DFT results

| Formula | Case | Method | Remark | Back-bond strength as mean ICOHP before modification, Ag–Ag bonds that stay intact at surface Ag bonding to 1 added N [eV] | Bond-averaged ICOHP for intact back bonds from surface Ag with 1 added N to neighboring Ag, after modification [eV] |
|---|---|---|---|---|---|
| Ag(111) surface carrying 3.5 adsorbed nitrogen atoms per nm², with no termination before adsorption | 0.86 nm² cell | r2SCAN+rVV10 | a rebuilt layer, which a real surface needn't reach; from a provisional projection | -0.61 | -0.59 |